DFT results

Calculations on Er incorporated on the In sublattice in bixbyite indium oxide in Ia-3 (In(C2) site, q = +2) with r2SCAN + T-matrix (remark: not checked against measurements; the defect's scattering is probably a little low; a charged defect's resonance can depend on the cell's size) yield a lowest phonon scattering resonance frequency (sharp or broad) from phase-shift analysis of 3.9 THz.

Calculations on H incorporated on the P sublattice in gallium phosphide (GaP) (neutral, H relaxed off-center, resembling a vacancy-interstitial pair) with HSE06 (partly with r2SCAN force constants) + T-matrix (remark: not checked against measurements) yield a lowest phonon scattering resonance frequency (sharp or broad) from phase-shift analysis of 2.2 THz.